First-principles data

crystal; symmetry; system; experimental value; method; remark; result
orthorhombic Fe1 Pd1 Pt2; Pmmm; lattice parameters set to FePt2Ni values; -; DFT (PBEsol); -; calculated band gap 0.00 eV
monoclinic Al1 N6 Sc5; C2/m; (001) in-plane biaxial strain of -0.5%; -; DFT (PBEsol); -; "lattice constant a 16.10 Å; lattice constant b 3.104 Å; lattice constant c 5.425 Å; density 4.353 g/cm³; mean distance to the nearest neighbour 2.176 Å; shortest distance from N to its first shell of neighbours 2.119 Å"
wurtzite AlN; P63mc; -; density = 3.255 g/cm³ (ceramic, 98-99.8% purity), a = 3.11, c = 4.965 Å (cph); DFT (PBE); -; "density 3.190 g/cm³; mean distance to the nearest neighbour 1.904 Å; lattice constant a 3.132 Å; lattice constant c 5.024 Å; mean distance from the Al site to its 4 nearest neighbours 1.907 Å"
chalcopyrite lithium indium telluride; -; -; -; PET-OMat-S+D3(BJ) (machine-learned potential); without LO-TO splitting; highest zone-center phonon frequency 344 cm⁻¹
rhombohedral Ag3 Au3 Ga1 Sb1; R3m; -; -; MACE-MPA-0 (machine-learned potential); -; formation energy 0.01 eV per atom
trigonal Cd4 Se1 Te3; P3m1; (0001) in-plane biaxial strain of +2%; -; PBE0@PBE; -; calculated smallest direct gap 1.677 eV
Si2SnGe; P31m; -3% biaxial strain in the (0001) plane; -; SevenNet-0 (machine-learned potential); -; "energy relative to the unstrained cell 15.11 meV/atom; mean in-plane stress, positive in tension -3.378 GPa"
trigonal C1 Mo1 N3 Ta1 W2; P3m1; -; -; DFT (PBE); -; density of states at the Fermi level 0.311 states/eV per atom